amorphous SiO2 with 4.1 OH per 100 Å² of surface, (cyclopentadienyl)tris(dimethylamido)hafnium adsorbed on a full inhibitor layer of trimethoxy(propyl)silane (bound by Si(nPr)(OMe)3 + H* → SiC5H13O2* + CH4O; 2.8 per nm²), less one molecule per cell,, 1.45 nm² cell by transition-state theory on HSE06-D3(BJ)//r²SCAN+rVV10 (remark: not checked against measurements; one patch of a glass that a learned potential made; the adsorbed precursor has a lower state, perhaps behind a barrier; the slab has a lower form; with estimated vibrations) -> Arrhenius parameter Ea of molecular desorption at 250 °C 0.84 eV, log10 of the rate coefficient for molecular desorption in s⁻¹ at 150 °C 9.0, log10 of the rate coefficient for molecular desorption in s⁻¹ at 250 °C 11.0, log10 of the rate coefficient for molecular desorption in s⁻¹ at 350 °C 12.3
bare TiN(100), (1-ethyl-1,4-cyclohexadiene)(ethylbenzene)ruthenium adsorbed on a full inhibitor layer of bis(dimethylamino)dimethylsilane (bound by SiMe2(NMe2)2 → SiC4H12N* + C2H6N*; 1.1 per nm²), less one molecule per cell,, 1.78 nm² cell by transition-state theory on optB88-vdW//r²SCAN+rVV10 (remark: not checked against measurements; with estimated vibrations) -> Arrhenius parameter Ea of molecular desorption at 250 °C 1.31 eV, log10 of the rate coefficient for molecular desorption in s⁻¹ at 150 °C 2.6, log10 of the rate coefficient for molecular desorption in s⁻¹ at 250 °C 5.6, log10 of the rate coefficient for molecular desorption in s⁻¹ at 350 °C 7.6
amorphous Al2O3 with 7.2 OH per nm², MoO2Br2 adsorbed on a full inhibitor layer of bis(dimethylamino)dimethylsilane (bound by SiMe2(NMe2)2 + H* → SiC4H12N* + C2H7N; 1.8 per nm²), 1.11 nm² cell by transition-state theory on r²SCAN+rVV10 (remark: not checked against measurements; one patch of a glass that a learned potential made; the slab has a lower form; with estimated vibrations) -> Arrhenius parameter Ea of molecular desorption at 400 °C 1.25 eV, log10 of the prefactor of molecular desorption in s⁻¹ at 400 °C 17.6, log10 of the rate coefficient for molecular desorption in s⁻¹ at 250 °C 5.5, log10 of the rate coefficient for molecular desorption in s⁻¹ at 400 °C 8.2, log10 of the rate coefficient for molecular desorption in s⁻¹ at 550 °C 9.9
amorphous HfO2 with 6.7 OH per 100 Å² of surface, tetrakis(ethylmethylamido)hafnium adsorbed on a full inhibitor layer of bis(dimethylamino)dimethylsilane (bound by SiMe2(NMe2)2 + H* → SiC4H12N* + C2H7N; 1.7 per nm²), 1.19 nm² cell by transition-state theory on HSE06-D3(BJ)//r²SCAN+rVV10 (remark: not checked against measurements; one patch of a glass that a learned potential made; with estimated vibrations) -> Arrhenius parameter Ea of molecular desorption at 250 °C 1.03 eV, log10 of the rate coefficient for molecular desorption in s⁻¹ at 150 °C 8.2, log10 of the rate coefficient for molecular desorption in s⁻¹ at 250 °C 10.5, log10 of the rate coefficient for molecular desorption in s⁻¹ at 350 °C 12.1
clean ruthenium (0001) surface, RuO4 adsorbed on a full inhibitor layer of acetic acid (bound by AcOH → C2H3O2* + ½ H2; 7.6 per nm²), less one molecule per cell,, 1.57 nm² cell by transition-state theory on rev-vdW-DF2//r²SCAN+rVV10 (remark: not checked against measurements; its electronic state is in doubt; with estimated vibrations) -> Arrhenius parameter Ea of molecular desorption at 250 °C 3.51 eV, log10 of the rate coefficient for molecular desorption in s⁻¹ at 150 °C -24.1, log10 of the rate coefficient for molecular desorption in s⁻¹ at 250 °C -16.1, log10 of the rate coefficient for molecular desorption in s⁻¹ at 350 °C -10.7
amorphous Si3N4 with 4.3 NH2 and 4.3 NH per nm², Mo(CO)6 adsorbed on a full inhibitor layer of butyltrihydroxysilane (bound by Si(nBu)(OH)3 + NH2* → SiC4H11O3* + NH3; 3.4 per nm²), less one molecule per cell,, 1.16 nm² cell by transition-state theory on rev-vdW-DF2//r²SCAN+rVV10 (remark: not checked against measurements; one patch of a glass that a learned potential made; the reference layer relaxed to a lower form; the slab has a lower form; with estimated vibrations) -> Arrhenius parameter Ea of molecular desorption at 250 °C 0.63 eV, log10 of the rate coefficient for molecular desorption in s⁻¹ at 150 °C 8.9, log10 of the rate coefficient for molecular desorption in s⁻¹ at 250 °C 10.4, log10 of the rate coefficient for molecular desorption in s⁻¹ at 350 °C 11.3
clean tungsten (110) surface, MoOF4 adsorbed on a full inhibitor layer of aniline (bound by aniline → C6H6N* + ½ H2; 2.0 per nm²), 1.48 nm² cell by transition-state theory on rev-vdW-DF2//r²SCAN+rVV10 (remark: not checked against measurements; with estimated vibrations) -> Arrhenius parameter Ea of molecular desorption at 400 °C 3.84 eV, log10 of the rate coefficient for molecular desorption in s⁻¹ at 250 °C -18.5, log10 of the rate coefficient for molecular desorption in s⁻¹ at 400 °C -10.2, log10 of the rate coefficient for molecular desorption in s⁻¹ at 550 °C -5.0
clean molybdenum (110) surface, Mo(CO)6 adsorbed on a full inhibitor layer of 1,2,4-triazole (bound by triazole → C2H3N3*; 2.6 per nm²), 1.54 nm² cell by transition-state theory on optB88-vdW//r²SCAN+rVV10 (remark: not checked against measurements; with estimated vibrations) -> Arrhenius parameter Ea of molecular desorption at 250 °C 0.57 eV, log10 of the rate coefficient for molecular desorption in s⁻¹ at 150 °C 9.6, log10 of the rate coefficient for molecular desorption in s⁻¹ at 250 °C 10.9, log10 of the rate coefficient for molecular desorption in s⁻¹ at 350 °C 11.8